DFT-PBEsol predicts that the (010) surface of AgGaS2 in Pmn21 (15.8 Å film) has a surface formation energy of 0.3 J/m2.

DFT-r2SCAN predicts that the (11-20) surface plane of Ti$_4$RuAlN$_2$ in No. 187 (4.4 Å film) has a surface formation energy of 2.5 J/m2.

r²SCAN+SOC gives the (100) surface plane of Nb$_3$Si$_2$ in No. 127 (13.4 Å film) (remark: doubtful: it includes the strain energy of another functional's geometry) a surface formation energy of 2.6 J/m2.

MACE-MPA-0 (machine-learned potential) gives the (100) surface plane of FeRh$_2$Co in No. 119 (5.5 Å film) a surface formation energy of 2.3 J/m2.